Ga₃PAsSb (P3m1), germanium at the phosphorus position (site 1 of 2), 1/8 substitution / DFT-PBEsol / energy of substitution 0.66 eV
Ti4Zn2AlGa5 (Cm) / DFT-r2SCAN / average bond length from Al to its 12 closest atoms 2.784 angstrom / average bond length from Ga to its 12 closest atoms 2.785 angstrom